First-principles data

r2SCAN meta-GGA gives La3CuSnS7 (P63) a highest LO frequency of the IR-active modes of 395 cm⁻¹.
r²SCAN and r²SCAN+rVV10 gives PdSeS (P212121) a highest LO frequency of the IR-active modes of 383 cm⁻¹.
r2SCAN meta-GGA gives ordered Mg0.5Cd0.5SiP2 (I-4) a highest LO frequency of the IR-active modes of 511 cm⁻¹.
r²SCAN and r²SCAN+rVV10 gives PdSnSe3 (C2/m) a highest LO frequency of the IR-active modes of 261 cm⁻¹.
r2SCAN meta-GGA gives silver selenite (P21/c) a highest LO frequency of the IR-active modes of 757 cm⁻¹.
PBEsol+U gives La2Cu2O5 (Pbam) a highest LO frequency of the IR-active modes of 645 cm⁻¹.
r²SCAN and r²SCAN+rVV10 predicts that ordered Hg0.25Cd0.75S (P-43m) has a highest LO frequency of the IR-active modes of 289 cm⁻¹.
r²SCAN and r²SCAN+rVV10 gives Ca3AsCl3 (Pm-3m) a highest LO frequency of the IR-active modes of 304 cm⁻¹.
r²SCAN and HSE06 gives M-ytterbium tantalate a highest LO frequency of the IR-active modes of 836 cm⁻¹.
r2SCAN meta-GGA gives ordered Mg0.25Hg0.25Zn0.5S (I-42m) a highest LO frequency of the IR-active modes of 400 cm⁻¹.
r²SCAN and r²SCAN+rVV10 predicts that C10H12O14Y2 (P-1) has a highest LO frequency of the IR-active modes of 3505 cm⁻¹.
r²SCAN and HSE06 predicts that Ba2MgIrO6 (Fm-3m) has a highest LO frequency of the IR-active modes of 700 cm⁻¹.
r²SCAN+U and HSE06 gives Ba6Y2Fe4O15 (P2/c) a highest LO frequency of the IR-active modes of 785 cm⁻¹.
r2SCAN meta-GGA gives BaGaAsO (P63mc) a highest LO frequency of the IR-active modes of 636 cm⁻¹.
r2SCAN meta-GGA predicts that Sr2Zn2Sb2O (P63/mmc) has a highest LO frequency of the IR-active modes of 560 cm⁻¹.
r2SCAN meta-GGA predicts that cesium uranyl nitrate (R-3c) has a highest LO frequency of the IR-active modes of 1576 cm⁻¹.